First-principles data

| Formula | Symmetry | Case | Functional | Remark | b(⁹¹Zr) (axial hf coupling, A∥ = a + 2b) [MHz] |
|---|---|---|---|---|---|
| ordered Hf0.5Zr0.5O2 | Pc | W_Hf–La_Zr center, polar orthorhombic phase, Hf and Zr in alternate (001) planes, charge -2, spin 3/2, about C1 symmetry, nucleus: Zr with 7 O at 2.05 to 2.22 Å, 3.48 Å from the atom with the most spin | r²SCAN on HSE06 geometries | hardly checked against measurements for such a metal; the isotropic part lacks core polarization; in a test radical the isotropic part was over 25% off the all-electron value | -0.29 |
| monoclinic ZrO2 | P21/c | Cl on O's site next to a vacancy of O, charge 0, spin 1/2, on the O site with 3 Zr at a mean 2.09 Å and the O site with 3 Zr at a mean 2.09 Å, about C1 symmetry, nucleus: Zr with 5 O at 2.11 to 2.34 Å and 1 Cl at 2.42 Å, with the most spin | HSE06 | hardly checked against measurements for such a metal; the orbital term is left out, and may be large; the isotropic part lacks core polarization | 12.4 |